compound & symmetry & case & functional & remark & result \\
\hline
electron-impact cracking of BF$_2$(OH$_2$) gas to BF(OH$_2$)⁺ + F + 2e⁻ & - & - & ωB97M-V//ωB97X-D3(BJ) & not checked against measurements & thermochemical threshold at 0 K 12.97 eV \\
Co(CO)$_2$ on Si-terminated CoSi$_2$(111) with 16.1 preadsorbed Si atoms per nm² & - & slab area 1.12 × 10⁻¹⁴ cm² per cell & rev-vdW-DF2 & this method missed its lab check on clean surfaces & formation energy referenced to solid Co and gas-phase CH$_4$, H$_2$O and H$_2$ 2.55 eV; adsorption energy relative to that on the clean surface (positive = destabilized) 0.43 eV \\
amorphous In-Ga oxide (In:Ga = 2:1) & - & O atom (neighbours Ga at 1.86 Å (which has 4 O), Ga at 1.91 Å (5 O), In at 2.32 Å (6 O); 2.77 Å from the defect) at an O vacancy (charge +1; the missing O was bonded to 2 In and 2 Ga; nearest metals Ga at 1.8 Å, Ga at 1.9 Å, In at 2.6 Å, In at 2.9 Å and Ga at 3.4 Å) & LAK on r2SCAN geometries & a learned potential made the glass; this form is never the stable one in HSE06 & spin-up minus spin-down s-electron count in the atomic PAW sphere 0.004 electrons; α minus β p-electron population in the atom's PAW sphere 0.054 electrons \\
unimolecular decomposition of SeHF(g) to SeF(g) and H(g) & - & - & B2GP-PLYP-D3(BJ)//ωB97X-D3(BJ) & not checked against measurements & bond dissociation energy D_0 2.96 eV \\
layer-ordered wurtzite AlN with Sc on 50% of cation sites, all in every second (0001) cation layer & - & stress: 0, cell: Al$_{24}$Sc$_{24}$N$_{48}$, polarization switching: homogeneous, path: via layered hexagonal & r²SCAN & - & spontaneous polarisation along c, taken as half the switched charge 107.9 μC cm⁻² \\
monolayer WS2 on a polar monolayer of α-In2Se3-type Ga2S3 & - & 2×2 on √3×√3 cells, rotated by 30°, the polar layer strained to fit, as the polar layer's dipole switches from away from WS2 to toward it & HSE06-D3(BJ) on r2SCAN+rVV10 geometries & not checked against measurements & energy change per unit area 0.75 meV/Å^2; electrostatic potential step change, top minus bottom vacuum 3.147 V \\
amorphous indium gallium zinc oxide with an atomic ratio of In:Ga:Zn = 10:1:1 & - & 6 Zn atoms, non-defective cell, melt-quench realization 2 & r2SCAN with semicore states & such values missed their lab check; a learned potential made the glass & overall mean magnitude of the ⁶⁷Zn NMR quadrupolar coupling C_Q 24.2 MHz; ⟨abs(C_Q)⟩ of ⁶⁷Zn over the 4 sites with 4 Zn–O bonds each 24.4 MHz \\
monoclinic hafnium oxide & P2$_1$/c & Ir$_{i}$, spin-polarized, total moment 1 μB at charge state +2 and 0 μB at charge state +1 & HSE06 & - & (+2/+1) charge transition level above the VBM 2.33 eV; (+2/+1) charge transition level below the CBM 3.39 eV \\
gas-phase addition Nb((CH3)3CN)(N(CH3)2)3 + HCl → Nb((CH3)3CNH)(N(CH3)2)3Cl & - & - & r2SCAN-D4//ωB97X-D3(BJ) & not checked against measurements & enthalpy of reaction at 298 K -131.6 kJ/mol \\
beta-silicon nitride & - & H$_{i}$-Si$_{N}$, charge -1, spin 1/2, on the N site with 3 Si at a mean 1.74 Å, about C1 symmetry, nucleus: Si with 4 N at 1.71 to 1.74 Å, 4.75 Å from the atom with the most spin & PBEsol on HSE06 geometries & this charge is never the stable one; the isotropic part lacks core polarization & isotropic hyperfine interaction with the ²⁹Si nucleus -26.2 MHz; ²⁹Si dipolar hyperfine coupling T (A∥ = a$_{iso}$ + 2T) -1.28 MHz \\
amorphous indium zinc oxide (1:3 In:Zn) with one O replaced by N & - & - & HSE06 & a learned potential made the glass; not checked against measurements, and a related check on crystals missed; a single hole may be bound too weakly & standard deviation over sites of the effective correlation energy U 0.30 eV \\
Si(100)-(2×1), with one Cl on each dimer atom, then modified (Cl replaced by F: 3.4 per nm²) & - & recoil ejection of F from the surface, kick along the outward normal to the F atom, which has 1 F-Si bond to the surface and lies 0.42 Å below the highest atom, 1.18 nm² cell at 0 K & HSE06 on r2SCAN geometries & the same calculation in r2SCAN missed its lab check on differences between elements' cohesive energies & unrelaxed removal energy of neutral F (all atoms fixed) 5.64 eV \\
vacancy-compensated Y-doped Pca2₁ ZrO$_2$, Y on 6.25% of cation sites and vacancies on 1.56% of O sites & - & (111) growth plane, -1% biaxial strain, disorder represented by a single quasi-random Zr$_{30}$Y$_2$O$_{63}$ supercell & r2SCAN+rVV10 & - & volume per cation 33.90 Å³; mean polar off-site displacement of the anion sublattice from fluorite 0.275 Å; mean in-plane stress (tensile positive) -3.5 GPa \\
reaction SiH$_2$(OSiH$_3$)⁺(g) → SiH$_2$⁺(g) + SiH$_3$O(g) & - & - & ωB97M-V//ωB97X-D3(BJ) & not checked against measurements & ΔE$_{diss}$(0 K) 6.42 eV \\
gaseous CCl3CH2 & - & - & ωB97M-V//ωB97X-D3(BJ) & not checked against measurements & adiabatic ionization potential with rearrangement of the cation 7.54 eV \\
wurtzite AlN with Zn on 25% of the cation sites and V on 12.5% of the cation sites & - & stress-free, one quasi-random Al30Zn12V6N48 cell & HSE06 & not checked against measurements & unit-cell dimension a 3.154 Å; c-axis lattice constant 5.051 Å \\
SiMe4 adsorbed on bare NiSi(010), in the setting Pnma, whose b is the shortest axis & - & adsorbed without dissociation, 0.89/nm² & rev-vdW-DF2 & not checked against measurements; the thin slab distorts; the surface is metastable, as it has a lower form & electronic adsorption energy ΔE$_{ads}$, exothermic negative -0.36 eV \\
clean Ru(0001) & - & tricarbonyl(1,3-cyclohexadiene)ruthenium adsorbed on a full inhibitor layer of ethanol (bound by EtOH → C2H5O* + ½ H2; 5.7 per nm²), 1.57 nm² surface unit cell, gas-phase pressure of 10 Pa & transition-state theory on rev-vdW-DF2//r2SCAN+rVV10 & not checked against measurements; it binds more strongly between the inhibitors; rates may be too high at low temperature; with estimated vibrations & log₁₀ of the equilibrium fractional surface coverage of the undissociated molecule at 250 °C, reactions excluded -11.1 \\
MgF$_2$(110) facet & - & reaction MgCl2* → Mg vacancy + MgCl2(g) at a top Mg atom (originally bonded to 5 F), periodic surface cell, 1.58 nm² in area & RPBE//r2SCAN+rVV10 & not checked against measurements; a state may be metastable & energy required for desorption of the etch product 2.41 eV \\
amorphous WO3 with 4.1 OH per nm² (a model of tungsten's native oxide) & - & reaction O-H* + Ru(cymene)(chd) → O-Ru(chd)(cymene·H)* (Ru(cymene)(chd) = (1,3-cyclohexadiene)(p-cymene)ruthenium), 1.46 nm² cell & optB88-vdW//r2SCAN+rVV10 & r2SCAN+rVV10 missed its lab check on barriers; a lower path may exist; an electron probably moves on adsorption; one patch of a glass that a learned potential made; the adsorbed molecule is an ion & surface reaction barrier starting from the adsorbed state 1.87 eV \\
tetragonal P42/nmc Hf$_{0.5}$Zr$_{0.5}$O$_2$ with Y substituting 3.12% of the cation sites and H substituting 1.56% of the anion sites & - & 0 GPa, Zr$_{16}$Hf$_{15}$YO$_{63}$H quasirandom supercell, single configuration & r2SCAN+rVV10 & - & effective coordination number of O 3.3; average length of bonds to O 2.150 Å; effective coordination number of H 2.8; average length of bonds to H 2.153 Å \\
dangling bond on a silicon atom with two nitrogen and one oxygen nearest neighbors, in the vicinity of the Si$_2$N$_2$O/Si(001) interface & - & 3.5 Å into the amorphous Si2N2O from interface 1, total charge 0, reaction: Si• + HCl → Si-Cl + H & HSE06 & one path at one site in one model; an end point may not be fully relaxed; the products have a lower arrangement; not checked against measurements & E$_{FS}$ relative to neutral DB + HCl(g) 1.40 eV \\
TiI on the Si-terminated (021) facet of TiSi$_2$ in the C49 structure (axis convention a < c < b) & - & - & optB88-vdW//rev-vdW-DF2 & the same calculation in rev-vdW-DF2 missed its lab check & formation energy with Ti(s), HI(g) and H$_2$(g) as reference states -2.70 eV \\
gaseous Ti(NEtMe)3⁻ & - & triplet, anion of: tris(ethylmethylamido)titanium & ωB97X-D3(BJ) & - & zero-point vibrational energy 8.894 eV \\